Calculated properties

* Fe$_{11}$Ti$_{5}$O$_{24}$ [P1, no. 1]: r²SCAN+U mean Bader basin volume (Fe) 8.5 Å³, mean Bader basin volume (Ti) 6.9 Å³, mean Bader basin volume (O) 12.0 Å³